Calculated properties

r2SCAN+rVV10 run on hydrogenated amorphous silicon nitride (SiN:H) with 20% H (modelled as Si44N62H26), one HF molecule, at one cell's bottleneck, in a ring of 8 Si and 8 N atoms, centred 1.42 Å from the nearest atom of the undisturbed glass, closest contact H to N 1.31 Å, at the transition state (remark: the glass is a bond-switching model; for the intact gas, which may also react with the glass; one of the path's saddles is unconfirmed, so the barrier may be too low) finished: atoms-in-molecules (AIM) net molecular charge = -0.15 e, intramolecular bond distance = 1.058 Å, maximum atomic displacement of the glass = 1.46 Å, host strain energy = 0.55 eV
LDA on r2SCAN geometries run on GaSb (F-43m), antiphase domain boundary on (110), 2% in-plane biaxial compression (remark: not checked against measurements) finished: fault energy per unit area = 189 mJ/m²
HSE06 run on SiO2 on (001) silicon (model 2), Si dangling bond (backed by three Si, a centre of the Pb family) near the interface, at a depth of 1.3 Å in the Si from interface 2 (remark: one site in one model; this method missed its lab check) finished: A_iso(29Si) of the atom with the highest spin population, q = 0 = -280.2 MHz
harmonic transition-state theory on optB88-vdW//rev-vdW-DF2 run on HCl* → Cl* + H* on CO-precovered Rh(111) (7.9 CO/nm²), A = 1.01 nm² (remark: the same calculation in rev-vdW-DF2 missed its lab check on clean surfaces' barriers; any barrier to entering the layer is left out) finished: log₁₀ of the reaction probability per gas-surface collision at 300 °C, without blocking by the layer = -0.9
r2SCAN-D4//ωB97X-D3(BJ) run on gas-phase dissociative ionization e⁻ + InF3(NHMe2) → InF2(NHMe2) + F⁺ + 2 e⁻ (remark: not checked against measurements) finished: thermochemical threshold at 0 K = 22.26 eV
harmonic transition-state theory on optB88-vdW//rev-vdW-DF2 run on loss of one H atom from adsorbed CH2CCH to the Mo(111) surface, leaving CHCCH* and H* (remark: the same calculation in rev-vdW-DF2 missed its lab check on barriers) finished: log10 of the forward rate constant in s⁻¹ at 200 °C = 6.6, log10 of the forward rate constant in s⁻¹ at 300 °C = 7.8, log10 of the forward rate constant in s⁻¹ at 400 °C = 8.6, log10(k_rev/s⁻¹) at 300 °C, per site at unit coverages = 5.8
r2SCAN+rVV10 run on vacancy-compensated Y-doped Pca2₁ ZrO2 (Y on 6.25% of cation sites, vacancies on 1.56% of O sites) with the dopants filling adjacent cation planes normal to b in turn, stress: 0, cell: Zr30Y2O63, polarization switching: homogeneous, path: via tetragonal finished: P_s = ΔP/2 along the c axis = 47.9 μC/cm2, mean anion displacement relative to the cations = 0.527 Å, effective charge of an anion over its travel = -1.98 e
rev-vdW-DF2 run on decomposition of adsorbed AlH2(CH2CHCH2) to adsorbed AlH2 and adsorbed CH2CHCH2 on Al/Ir-terminated IrAl(110) (remark: this method missed its lab check; the barrier may be far too high, as the path may not begin at the reactant's lowest pose; an earlier saddle may be higher) finished: transition-state energy referenced to the vapor-phase reactant = -2.39 eV